Calculated properties

compound & space group & case & functional & remark & result \\
\hline
Ga3AlAs4 & P3m1 & +1.5% biaxial strain in the (0001) plane, other dimensions held & SevenNet-0 (machine-learned potential) & - & energy relative to the unstrained cell 4.575 meV/atom; mean in-plane stress, positive in tension 1.978 GPa \\
Ga2AlP3 & No. 119 & -1.6% equibiaxial strain in (001) & r²SCAN & - & energy relative to the unstrained cell 5.089 meV/atom; mean in-plane stress, positive in tension -2.461 GPa \\
ordered Ba0.5Sr0.5ZrO3 & No. 25 & uniaxial strain ∥ [010]: -1.5% & rigid-ion Morse (force field) & doubtful & energy relative to the unstrained cell 3.959 meV/atom; uniaxial stress, positive in tension -5.964 GPa \\
MgTe3 & No. 113 & -1% equibiaxial strain in (001) & GGA-PBEsol & - & energy relative to the unstrained cell 1.969 meV/atom; mean in-plane stress, positive in tension -0.966 GPa \\
AlB2-type hafnium diboride & - & uniaxial strain ∥ [0001]: +0.8% & MACE-MPA-0 (machine-learned potential) & - & energy relative to the unstrained cell 0.698 meV/atom; uniaxial stress, positive in tension 2.755 GPa \\
ordered Hf0.5Ti0.5O2 & No. 12 & uniaxial strain ∥ [010]: +1.5% & GGA-PBEsol & - & energy relative to the unstrained cell 2.044 meV/atom; uniaxial stress, positive in tension 3.586 GPa \\
wurtzite boron arsenide & No. 186 & -1.2% equibiaxial strain in (0001) & GGA-PBE & - & energy relative to the unstrained cell 4.650 meV/atom; mean in-plane stress, positive in tension -4.544 GPa \\
ordered Hf0.5Ti0.5N & No. 123 & -1.5% equibiaxial strain in (001) & PET-OMat-S (machine-learned potential) & - & energy relative to the unstrained cell 9.246 meV/atom; mean in-plane stress, positive in tension -9.515 GPa \\
Rb2MnTe2 & Ibam & +3% shear strain between [001] and [100] & MACE-MPA-0 (machine-learned potential) & - & energy relative to the unstrained cell 1.006 meV/atom; shear stress 0.257 GPa \\
ScGaO3 & No. 155 & -1.2% equibiaxial strain in (0001) & SevenNet-l3i5 (machine-learned potential) & - & energy relative to the unstrained cell 3.573 meV/atom; mean in-plane stress, positive in tension -4.368 GPa \\
ordered Ge0.4Si0.6C & No. 156 & +3% equibiaxial strain in (0001) & GFN1-xTB (tight binding) & - & energy relative to the unstrained cell 27.80 meV/atom; mean in-plane stress, positive in tension 12.04 GPa \\
Cd3Hg3S5Se & P3m1 & -2% biaxial strain in the (0001) plane & GGA-PBEsol & - & energy relative to the unstrained cell 6.367 meV/atom; mean in-plane stress, positive in tension -1.882 GPa \\
ScNi5 & No. 191 & uniaxial strain ∥ [0001]: -2.4% & PET-OMat-S (machine-learned potential) & - & energy relative to the unstrained cell 6.429 meV/atom; uniaxial stress, positive in tension -6.676 GPa \\
LaIrIn5 & No. 123 & +1.6% equibiaxial strain in (001) & PET-MAD-S 1.6 (machine-learned potential) & - & energy relative to the unstrained cell 3.999 meV/atom; mean in-plane stress, positive in tension 1.637 GPa \\
InGaAlP3 & No. 44 & -2% equibiaxial strain in (001) & GGA-PBE & - & energy relative to the unstrained cell 6.709 meV/atom; mean in-plane stress, positive in tension -2.404 GPa \\
ordered Sc0.6In0.4N & No. 139 & -3% (001) biaxial strain, out-of-plane dimension fixed & GGA-PBE & - & energy relative to the unstrained cell 33.77 meV/atom; mean in-plane stress, positive in tension -15.91 GPa \\
PbFCl-type SrFBr & - & uniaxial strain ∥ [110]: -2% & CHGNet 0.3.0+D3(BJ) (machine-learned potential) & - & energy relative to the unstrained cell 1.127 meV/atom; uniaxial stress, positive in tension -0.891 GPa \\
HfTi2V2N5 & No. 71 & +3% [100]/[001] shear strain & SevenNet-l3i5 (machine-learned potential) & - & energy relative to the unstrained cell 3.726 meV/atom; shear stress 4.085 GPa \\
Zr4CAs4 & No. 139 & -1.2% equibiaxial strain in (001) & PET-OMat-S (machine-learned potential) & - & energy relative to the unstrained cell 3.037 meV/atom; mean in-plane stress, positive in tension -1.528 GPa \\
ordered HfSSe0.5Te0.5 & No. 156 & +2.4% (0001) biaxial strain, out-of-plane dimension fixed & rev-vdW-DF2 & - & energy relative to the unstrained cell 13.27 meV/atom; mean in-plane stress, positive in tension 3.507 GPa \\
Cd6ZnSTe6 & No. 8 & -0.5% equibiaxial strain in (100) & Stillinger-Weber (force field) & - & energy relative to the unstrained cell 0.436 meV/atom; mean in-plane stress, positive in tension -0.437 GPa \\
ordered Ga0.2Al0.8P0.2As0.8 & No. 160 & -1% equibiaxial strain in (0001) & GGA-PBE & - & energy relative to the unstrained cell 2.304 meV/atom; mean in-plane stress, positive in tension -1.632 GPa \\
Pt2CoNi2Al5 & No. 12 & under uniaxial strain of +1.6% in the [010] direction, other dimensions fixed & PET-OMat-S (machine-learned potential) & - & energy relative to the unstrained cell 2.714 meV/atom; uniaxial stress, positive in tension 4.055 GPa \\
GeSi11 & P-4m2 & +2.4% biaxial strain in the (001) plane & PET-OMat-S (machine-learned potential) & - & energy relative to the unstrained cell 11.52 meV/atom; mean in-plane stress, positive in tension 3.567 GPa \\
Ag6SnSb & No. 25 & +2% equibiaxial strain in (001) & GGA-PBE & doubtful & energy relative to the unstrained cell 4.628 meV/atom \\
ordered Zr0.5Ti0.5O2 & No. 65 & +1.2% equibiaxial strain in (001) & rigid-ion Morse (force field) & - & energy relative to the unstrained cell 4.740 meV/atom; mean in-plane stress, positive in tension 5.354 GPa \\
3C-silicon carbide & - & +3% (001) biaxial strain, out-of-plane dimension fixed & Tersoff (force field) & - & energy relative to the unstrained cell 28.85 meV/atom; mean in-plane stress, positive in tension 13.99 GPa \\
RbNaHI & No. 99 & uniaxial strain ∥ [001]: +2% & GGA-PBE & - & energy relative to the unstrained cell 0.899 meV/atom; uniaxial stress, positive in tension 0.420 GPa \\
Pb2Cd2SnTe5 & R3m & -1.5% biaxial strain in the (0001) plane & r²SCAN & - & energy relative to the unstrained cell 3.394 meV/atom; mean in-plane stress, positive in tension -1.103 GPa \\
In6Se7 & No. 11 & uniaxial strain ∥ [100]: +1% & GGA-PBE & - & energy relative to the unstrained cell 0.389 meV/atom; uniaxial stress, positive in tension 0.471 GPa \\
ordered InGa0.5Al0.5O3 & No. 146 & +0.75% [1-100]/[0001] shear strain & GGA-PBE & - & energy relative to the unstrained cell 0.151 meV/atom; shear stress 0.508 GPa \\
Si6GeC5 & P31m & +1% biaxial strain in the (0001) plane & PET-OMat-S (machine-learned potential) & - & energy relative to the unstrained cell 3.375 meV/atom; mean in-plane stress, positive in tension 4.429 GPa \\